DFT results

Task: estimate the ωB97M-V//r²SCAN+rVV10 result for the reaction Hf(MeCp)2Me(OMe) → Hf(MeCp)2(OMe)* + Me* (opening one of the surface's Si-Si bonds; Hf(MeCp)2Me(OMe) = methoxo(methyl)bis(methylcyclopentadienyl)hafnium) on dimerized Si(100)-(2×1) surface saturated with one H atom per dimer atom (cell footprint 1.18 nm²) (remark: r2SCAN+rVV10 missed its lab check on barriers; from a constrained structure, not a true saddle).
Answer: reaction barrier from the adsorbed state 1.51 eV and transition-state energy relative to the separated reactants 0.66 eV

Task: estimate the optB88-vdW//r²SCAN+rVV10 result for the reaction Ru(dmbd)(CO)3 → Ru(dmbd)(CO)2* + CO (Ru(dmbd)(CO)3 = tricarbonyl(2,3-dimethylbutadiene)ruthenium) on methylated amorphous SiO2 with 2.8 Si-CH3/nm² and 1.4 OH/nm² (model of SiOCH) (cell footprint 1.45 nm²) (remark: r2SCAN+rVV10 missed its lab check on barriers; one patch of a glass that a learned potential made; the slab may have a lower form).
Answer: reaction barrier from the adsorbed state 1.58 eV and transition-state energy relative to the separated reactants 0.69 eV

Q: What does r²SCAN+rVV10 give for the reaction SiH2(g) + H* → SiH3* (insertion in a surface bond) at a surface C atom at a step's edge on H-covered 4H-SiC(0001) with bilayer steps (2.62 nm² cell) (remark: not checked against measurements; a barrierless path may exist)?
A: The energy barrier measured from the adsorbed state is 0.60 eV, the barrier for the reverse reaction is 2.73 eV and the overall activation energy, largest rise from any state to a later one is 0.60 eV.

Task: estimate the r²SCAN+rVV10 result for the reaction P=O + H2O → P(OH)-OH of one molecule with one P=O bond in Si28B6P4O75 model of BPSG with three B and two P for every 14 Si (at one 1.46 Å bond picked for a low product, with the attacked P bonded to 4 O, and the double bond's O to 1 P) (remark: barely checked against measurements; the glass is a bond-switching model; other bonds change too; probably about 0.2 eV too low, to judge by coupled cluster on molecules; includes the molecule's move from another atom, where it may react more easily).
Answer: barrier height from the molecule's lowest-energy configuration adjacent to the bond 2.44 eV

Q: What does r²SCAN+rVV10 give for the reaction MoCl5 → MoCl4* + Cl* at a full inhibitor layer of butanethiol (bound by BuSH + OH* → C4H9S* + H2O; 3.1 per nm²) on amorphous Ta2O5 surface with an OH density of 4.7 nm⁻² (cell footprint 1.27 nm²) (remark: not checked against measurements; an unconfirmed saddle; one patch of a glass that a learned potential made; the slab has a lower form)?
A: The reaction barrier from the adsorbed state is 0.82 eV.

Task: estimate the PBE0-D3(BJ) on r²SCAN+rVV10 geometries result for the reaction Si-N + NH3 → Si-NH2 + H-N of one molecule with one Si-N bond in hydrogenated amorphous silicon nitride (SiN:H) with 20% H (modelled as Si44N62H26) (at the bond with the lowest transition state found) (remark: barely checked against measurements; the glass is a bond-switching model; probably about 0.2 eV too low, to judge by coupled cluster on molecules).
Answer: barrier height from the molecule's lowest-energy configuration adjacent to the bond 0.64 eV

Q: What does RPBE//r²SCAN+rVV10 give for the etch step (*N)2SiF2 + HF(g) + NH3(g) → (*N)SiF3 + *NH + NH3(g) (HF breaking the Si-N back bond, with NH3 as the proton's relay; once the site has reacted with 1 HF) on non-crystalline Si3N4 with surface concentrations [NH2] = 4.3 nm⁻² and [NH] = 4.3 nm⁻² (at the Si atom initially bonded to two F (1.59, 1.61 Å) and two N (1.73, 1.75 Å), 1.75 Å bond cleaved, 1.16 nm² surface cell) (remark: r2SCAN+rVV10 missed its lab check on barriers; a lower path may exist; its edge-sharing tetrahedra may be unusually reactive; one patch of a glass that a learned potential made; one site of one small amorphous model; the surface is metastable, as it has a lower form)?
A: The activation energy Ea with respect to the adsorbed reactant state is 1.69 eV, the transition-state energy relative to the separated reactants is 1.06 eV and the Ea,rev (from adsorbed products) is 2.26 eV.

Task: estimate the rev-vdW-DF2//r²SCAN+rVV10 result for the etch step *RuO + *O → RuO2(g) (the Ru is an adatom, and takes O from the terrace) on O-covered Ru(0001) (8.9 O atoms per nm² on the terrace) (simulation cell with a 1.01 nm² cross-section parallel to the surface) (remark: not checked against measurements).
Answer: E_act 0.48 eV and reverse activation barrier relative to the adsorbed products 0.77 eV

Q: What does rev-vdW-DF2//r²SCAN+rVV10 give for the etch step *NH2 + *NH → *N + NH3(g) (NH3 forming from NH2 and a neighbouring NH; once the site has reacted with 3 HF) on clean (10-10) surface of AlN (simulation cell with a 0.93 nm² cross-section parallel to the surface) (remark: not checked against measurements; the initial surface may have a lower form)?
A: The E_act is 2.92 eV and the reverse activation barrier relative to the adsorbed products is 0.29 eV.

Task: estimate the optB88-vdW//r²SCAN+rVV10 result for the reaction [C5H7O2]* + Mo(PhEt)2 → [C5H7O2]Mo(PhEt)* + PhEt (Mo(PhEt)2 = bis(ethylbenzene)molybdenum) at a full inhibitor layer of acetylacetone (enol) (bound by Hacac + OH* → C5H7O2* + H2O; 3.6 per nm²), less one molecule per cell, on amorphous Al2O3 with 7.2 OH per nm² (1.11 nm² cell) (remark: not checked against measurements; a lower path may exist; crowded by its periodic images; from a constrained structure, not a true saddle; one patch of a glass that a learned potential made; the slab has a lower form).
Answer: reaction barrier from the adsorbed state 2.85 eV

Q: What does rev-vdW-DF2//r²SCAN+rVV10 give for the reaction MoO2Cl2 → MoOCl2* + O* (dissociative adsorption) on unpassivated Co(0001) surface (cell cross-section 0.84 nm² parallel to the surface) (remark: r2SCAN+rVV10 missed its lab check on barriers; other bonds change too)?
A: The ΔE‡ (from an intermediate) is 0.74 eV, the transition-state energy relative to the separated reactants is -1.60 eV and the Eb,rev from an intermediate state is 0.26 eV.

Task: estimate the RPBE//r²SCAN+rVV10 result for the reaction SiH2Cl2(g) → SiHCl2* + H* (dissociative adsorption) at the two atoms of one dimer (bare Si and bare Si) on clean Si(001)-(2×1) surface with one Ge substituted just below the reaction site (cell cross-section 2.36 nm² parallel to the surface) (remark: r2SCAN+rVV10 missed its lab check on barriers).
Answer: energy barrier measured from the adsorbed state 0.18 eV, transition-state energy relative to the separated reactants 0.36 eV, barrier for the reverse reaction 2.00 eV and overall activation energy, largest rise from any state to a later one 0.36 eV

Q: What does r²SCAN+rVV10 give for the reaction [C4H9S]* + ZrCl4 → Cl* + [C4H9S]ZrCl3* at a full inhibitor layer of butanethiol (bound by BuSH → C4H9S* + ½ H2; 5.6 per nm²), less one molecule per cell, on bare TiN(100) slab (cell footprint 1.78 nm²) (remark: not checked against measurements; from a constrained structure, not a true saddle; its electronic state is in doubt; the reference layer relaxed to a lower form)?
A: The reaction barrier from the adsorbed state is 1.03 eV.

Task: estimate the r²SCAN+rVV10 result for the reaction MoCl5 → MoCl4* + Cl* (dissociative adsorption) on m-HfO2(-111) (clean) (cell cross-section 1.31 nm² parallel to the surface) (remark: this method missed its lab check on barriers).
Answer: energy barrier measured from the adsorbed state 0.30 eV, transition-state energy relative to the separated reactants -3.28 eV and barrier for the reverse reaction 0.55 eV

Task: estimate the rev-vdW-DF2//r²SCAN+rVV10 result for the reaction PH3(g) → PH2* + H* (dissociative adsorption) at neighbouring atoms of two dimers in one row (bare Ge and bare Ge) on clean Ge(001)-(2×1) surface (cell cross-section 2.56 nm² parallel to the surface) (remark: r2SCAN+rVV10 missed its lab check on barriers).
Answer: energy barrier measured from the adsorbed state 0.66 eV, transition-state energy relative to the separated reactants -0.17 eV and barrier for the reverse reaction 0.85 eV

Task: estimate the r²SCAN on r²SCAN+rVV10 geometries result for the reaction Si-O + HCl → Si-Cl + H-O of one molecule with one Si-O bond in porous organosilicate glass (SiCOH) with two methyl groups to three Si (modelled as Si27C18O45H54) (at the bond with the lowest transition state found) (remark: barely checked against measurements; the glass is a bond-switching model; probably about 0.2 eV too low, to judge by coupled cluster on molecules; a higher saddle may lie on the way).
Answer: barrier height from the molecule's lowest-energy configuration adjacent to the bond 1.31 eV

Q: What does HSE06-D3(BJ)//r²SCAN+rVV10 give for the reaction Ru(EtCp)(dmpd) → C14H19Ru* + H* (by C-H scission; Ru(EtCp)(dmpd) = (2,4-dimethylpentadienyl)(ethylcyclopentadienyl)ruthenium) on Cu2O(100) slab with 5.6 bridge-bonded OH per nm² (native Cu oxide model) (cell footprint 1.43 nm²) (remark: r2SCAN+rVV10 missed its lab check on barriers; crowded by its periodic images)?
A: The reaction barrier from the adsorbed state is 1.68 eV.

Q: What does HSE06-D3(BJ)//r²SCAN+rVV10 give for the reaction H* + H* → H2(g) (recombinative desorption) at two neighbouring top atoms (C-H and C-H) on H-covered diamond(111) (calculated in a cell of 0.88 square nanometers) (remark: r2SCAN+rVV10 missed its lab check on barriers; a spin crossing wasn't calculated)?
A: The barrier height ΔE‡ is 4.48 eV and the effective activation barrier E_eff (maximum height of any state above any preceding state, desorption included) is 4.48 eV.